PBEsol on r2SCAN geometries run on m-HfO2(010) between Pt(111) electrodes, F on O's site (2.4 Å into the monoclinic HfO2(010) from the electrode's outer plane; nearest its centre are F at 0.0 Å, Hf at 2.1 Å and Hf at 2.3 Å) in a stack (remark: atoms' shifts narrowly missed their lab check; one small model of the interface) finished: initial-state Hf 4f binding-energy shift caused by the defect (one atom 2.1 Å from the defect's centre) = 0.29 eV, initial-state Hf 4f binding-energy shift caused by the defect (one atom 2.3 Å from the defect's centre) = 0.20 eV, initial-state O 1s binding-energy shift caused by the defect (one atom 2.5 Å from the defect's centre) = 0.07 eV, initial-state O 1s binding-energy shift caused by the defect (one atom 2.6 Å from the defect's centre) = 0.09 eV, initial-state Pt 4f binding-energy shift caused by the defect (one atom 2.7 Å from the defect's centre) = -0.40 eV, initial-state O 1s binding-energy shift caused by the defect (one atom 2.7 Å from the defect's centre) = 0.03 eV